First-principles data

formula & symmetry & functional & result \\
\hline
C8H11FN6O7 & Cc, no. 9 & r2SCAN+rVV10 & shortest C–F distance 1.34 Å; NN C–C separation 1.35 Å \\
intermetallic Y2ScGa6 & P6/mmm, no. 191 & r²SCAN & average Bader volume of Y 16.6 Å^3; average Bader volume of Sc 13.3 Å^3; average Bader volume of Ga 22.4 Å^3 \\
calcium yttrium vanadium oxide (CaYV2O6) & P21, no. 4 & r2SCAN+U & volume 11.0 A^3/atom \\
intermetallic NbVRu & P4/nmm, no. 129 & r²SCAN & shortest V–Ru distance 2.50 Å; shortest Nb–Ru distance 2.84 Å \\
barium tantalum nitride (Ba2TaN3) & C2/c, no. 15 & r²SCAN & elastic stiffness constant C44 23.5 GPa; elastic stiffness constant C55 39.6 GPa; elastic stiffness constant C66 18.9 GPa; elastic stiffness constant C15 -11.4 GPa; elastic stiffness constant C25 -8.5 GPa; elastic stiffness constant C35 -4.9 GPa \\
CrV2MoO6 & R3 & r2SCAN+U & DOS effective mass m_d* of the conduction band 29 m0; N_C (300 K) 4e+21 per cm³; gap to the next-higher conduction band in the same spin channel 0.20 eV; hole effective mass m_p* 4.6 m0; density-of-states mass m_d* for holes 6.0 m0; 300 K effective density of valence-band states N_V 3.7e+20 per cm³ \\
intermetallic SrPd3Cu2 & P6/mmm, no. 191 & r²SCAN & Pd quadrupolar coupling constant C_Q (absolute value) 138 MHz; highest ν_NQR(Pd) 39.3 MHz; electric field gradient (EFG) V_zz at copper nuclei -4.95 ×10²¹ V/m²; asymmetry parameter η of the Cu EFG tensor 0.00; Cu quadrupolar coupling constant C_Q (absolute value) 26.3 MHz; highest ν_NQR(Cu) 13.2 MHz \\
intermetallic Ti3Ru4Ga & Pmmm, no. 47 & r²SCAN & Im ε_inter at ħω = 3 eV 29; Im ε_inter at ħω = 5 eV 13 \\
C2F5O4RbSb2 & P212121, no. 19 & r²SCAN & electric field gradient (EFG) V_zz at rubidium nuclei -1.39 ×10²¹ V/m²; asymmetry parameter η of the Rb EFG tensor 0.93; Rb quadrupolar coupling constant C_Q (absolute value) 4.47 MHz; highest ν_NQR(Rb) 2.54 MHz \\
yttrium chromium sulfide (YCrS3) & Pnma, no. 62 & r²SCAN & hole mass along the b-axis 1.8 m0; hole effective mass along a 4.5 m0; effective mass of holes in the c direction 5.1 m0 \\
Al7C3N3 & P63mc & r²SCAN & lightness (L*) 48; a* 1; CIELAB b* (+ yellow, − blue) -3; chroma C* 4 \\
CoO6Sb2 & P321, no. 150 & r2SCAN+U shifted to the HSE06 gap & real part of the refractive index at 589 nm with the electric field perpendicular to c 2.25; index of refraction along c at a wavelength of 589 nm 2.23 \\
YCo9Si4 & I4/mcm & r²SCAN & NN Co–Co separation 2.25 Å; shortest Co–Si distance 2.28 Å; shortest Y–Co distance 3.10 Å \\
sodium silver fluoride (Na2Ag3F8) & P-1, no. 2 & r²SCAN & E_above_hull 57 meV per atom; cohesive energy 3.15 eV per atom; mass density 4.35 g/cm³ \\
intermetallic BaPtAu3 & P63/mmc, no. 194 & r²SCAN & electric field gradient (EFG) V_zz at barium nuclei -6.88 ×10²¹ V/m²; asymmetry parameter η of the Ba EFG tensor 0.00; Ba quadrupolar coupling constant C_Q (absolute value) 39.2 MHz; highest ν_NQR(Ba) 19.6 MHz \\
francium potassium ruthenium fluoride (Fr2KRuF6) & Fm-3m, no. 225 & r²SCAN & magnetic moment at the Ru site 0.64 μ_B \\
calcium silver palladium fluoride (CaAg2PdF6) & C2/m, no. 12 & r²SCAN & average Bader volume of Ag 19.1 Å^3; average Bader volume of Ca 11.8 Å^3; average Bader volume of Pd 16.2 Å^3; average Bader volume of F 13.3 Å^3 \\
DyCo2Ge2 & I4/mmm & r²SCAN & K_0 125 GPa \\
Ba6GeO2 & C2/m, no. 12 & r2SCAN+rVV10 & magnetic moment at the Ge site -0.05 μ_B \\
Ca2Tl2N & P-3m1 & r²SCAN & electric field gradient (EFG) V_zz at calcium nuclei 1.63 ×10²¹ V/m²; asymmetry parameter η of the Ca EFG tensor 0.00; Ca quadrupolar coupling constant C_Q (absolute value) 1.61 MHz; highest ν_NQR(Ca) 0.345 MHz; electric field gradient (EFG) V_zz at thallium nuclei -26.6 ×10²¹ V/m²; asymmetry parameter η of the Tl EFG tensor 0.00 \\
berryite Ag2Bi7Cu3Pb3S16 & - & r²SCAN & shortest Cu–S distance 2.25 Å; shortest Ag–S distance 2.44 Å; shortest Bi–S distance 2.59 Å; shortest Pb–S distance 2.85 Å \\
sodium zinc arsenide (NaZnAs) & P4/nmm, no. 129 & r²SCAN & r2SCAN band gap without spin-orbit coupling 0.94 eV \\
yttrium nickel rhodium germanide (YNiRhGe2) & P4/nmm, no. 129 & HSE06 & computed energy gap 0.00 eV \\
Sr2LaZn & P4mm & r²SCAN & ρλ product along the least favorable axis 131 ×10⁻¹⁶ Ω m²; transport spin polarisation -80 % \\